DFT results

Crystal & Space group & Method & Excess magnetic moment of the highest-moment element at the surface relative to the bulk [μB] \\
\hline
Co2TiGe & Fm-3m & the study of a magnetic slab (r2SCAN) & -0.25 \\
LiMgPdSn-type MnFeCoGe & - & the study of a magnetic slab (r2SCAN) & 0.52 \\
tetragonal Mn$_2$ZnGa & P4/mmm, no. 123 & the study of a magnetic slab (r2SCAN) & 0.30 \\
full-Heusler Co$_2$MnGa & - & the study of a magnetic slab (r2SCAN) & 0.50 \\